Compound	Symmetry	Case	Method	Remark	Result	observed
Mg3PCl3	Pm-3m, no. 221	-	PBE0	-	computed energy band gap 4.05 eV	-
MoReS4	P-3m1, no. 164	-	PBE+D3(BJ)	-	ρ_calc 6.695 g/cm³; mean distance to the closest neighbouring atom 2.395 Å; a 3.138 Å; lattice constant c 23.87 Å; avg. NN distance at the S site (3 neighbors) 2.398 Å	-
Ge2SiN4	Cc, no. 9	-4.5% biaxial strain in (010), no Poisson relaxation	DFT (PBE)	-	hole conductivity effective mass (directional harmonic mean) 1.213 m_0	-
cubic perovskite BaMoO3	Pm-3m	-	DFT (PBE)	without LO-TO splitting	highest phonon wavenumber at q = 0 (without LO–TO splitting) 508 1/cm	-
Ca2TiSnO6	P4/mmm	at 9 GPa	DFT (PBE)	-	hole conductivity effective mass (directional harmonic mean) 1.149 m_0	-
ZrTi3Si4	P21/m, no. 11	+2.25% [010] uniaxial strain	r2SCAN meta-GGA	-	atomic volume 15.7 A^3/atom	-
Ti3VO8	Cm	-1% biaxial strain in the (001) plane	MACE-MPA-0+D3(BJ) (machine-learned potential)	-	atomic volume 11.9 A^3/atom	-
MgZn3S2Se2	P3m1, no. 156	+1% [1-100] uniaxial strain	DFT (PBEsol)	-	atomic volume 21.7 A^3/atom	-
GeSb2SeTe3	Imm2, no. 44	-	DFT-LDA	-	atomic volume 29.0 A^3/atom	-
HfZrW2Mo2	Imm2	at 9 GPa	r2SCAN meta-GGA	-	near-Fermi-level density of states (DOS, window half-width ≈ 0.2 eV) 0.438 states/eV per atom	-
MoFeB2	Pmc21, no. 26	(100)-plane biaxial strain: +1%	DFT (PBEsol)	-	a 2.953 Å; lattice parameter b 4.370 Å; lattice constant c 5.726 Å; ρ_calc 7.795 g/cm³; mean distance to the closest neighbouring atom 1.990 Å; minimum distance from Mo to its nearest neighbors 2.261 Å	-
GeSc4Te7	P-3m1, no. 164	-	optB88-vdW	-	hole conductivity effective mass (directional harmonic mean) 0.407 m_0	-
orthorhombic barium titanium oxide	-	(001)-plane biaxial strain: +2%	MACE-MPA-0 (machine-learned potential)	-	energy relative to the unstrained structure 9.580 meV atom⁻¹; direction-averaged in-plane stress σip (positive for tension) 5.426 GPa	-
Hf2TaC2N	P-3m1	-	MACE-MPA-0 (machine-learned potential)	without LO-TO splitting	highest phonon wavenumber at q = 0 (without LO–TO splitting) 593 1/cm	-
YVO3	Pnma	started as P21/c	r2SCAN meta-GGA	-	total magnetic moment per atom 0.40 μ_B/atom	-
ScAlP2	P3m1, no. 156	at 4 GPa	WC	-	computed energy band gap 1.53 eV	-
Sn3SO6	P21/m, no. 11	-	DFT (PBEsol)	-	computed direct band gap 2.295 eV	-
B2 CoGa	Pm-3m	+1.6% uniaxial strain along [111]	PET-MAD-S 1.6 (machine-learned potential)	-	energy relative to the unstrained structure 2.250 meV atom⁻¹; uniaxial stress σ (positive in tension) 3.827 GPa	-
Au2BiGaO4	P-3m1	-	MACE-MPA-0 (machine-learned potential)	-	atomic volume 15.5 A^3/atom	-
NaCl-type tin antimonide	-	-	DFT (PBEsol)	-	near-Fermi-level density of states (DOS, window half-width ≈ 0.2 eV) 0.474 states/eV per atom; average electron speed at the Fermi level 13.11 10⁵ m/s	-
wurtzite CdTe	P63mc	-	DFT (PBE)	-	a 4.672 Å; lattice constant c 7.662 Å; ρ_calc 5.503 g/cm³; mean distance to the closest neighbouring atom 2.864 Å; minimum distance from Cd to its nearest neighbors 2.864 Å; longest Cd bond length in the first coordination shell 2.869 Å	a = 4.57, c = 7.47 Å (wurtzite, 298 K), density = 5.9 g/cm³ (wurtzite, 300 K)
ScIn2GaO6	R3, no. 146	uniaxial strain ∥ [1-100]: +2%, transverse dimensions constant	DFT (PBE)	doubtful	hole conductivity effective mass (directional harmonic mean) 1.993 m_0	-
RbCuGaN2	P-4m2, no. 115	with the lattice vectors of RbCuAlN2	DFT-LDA	-	computed energy band gap 0.00 eV	-
WZrS3Te	P-6m2, no. 187	-	optB88-vdW	doubtful: it includes the strain energy of another functional's geometry	ΔHf -0.95 eV per atom	-